Simulation summary

At the r2SCAN level, MgTiSiO5 (Cc, No. 9) (remark: signs depend on the cell's orientation) shows a clamped-ion electro-optic coefficient r33 of -2.10 pm/V, a clamped-ion electro-optic coefficient r53 of 0.83 pm/V, a clamped-ion electro-optic coefficient r31 of 0.80 pm/V, a clamped-ion electro-optic coefficient r13 of -0.84 pm/V, a clamped-ion electro-optic coefficient r51 of -0.78 pm/V and a clamped-ion electro-optic coefficient r11 of 0.09 pm/V.